Calculated properties

| Crystal | Space group | System | Method | Result |
|---|---|---|---|---|
| Ni₄LiGe₂ | P4₂/mnm | - | r2SCAN meta-GGA | average formation energy E_f for a vacancy set 1.44 eV |
| (102̄) HfSe₃ surface | P2₁/m | - | r²SCAN+D4 | surface energy per unit area 0.26 J/m^2 |
| raspite (WPbO₄) | - | (001) slab | r2SCAN meta-GGA | IP 6.65 eV |
| Cu5Au7 | P4/mmm | - | r2SCAN meta-GGA | volumetric mass density 15.60 g/cm^3; decomposition energy ΔE_d (compound minus competing phases) 0 meV atom⁻¹; E_coh per atom 3.67 eV per atom; electronic density of states at the Fermi level N(E_F) 0.28 per eV per atom |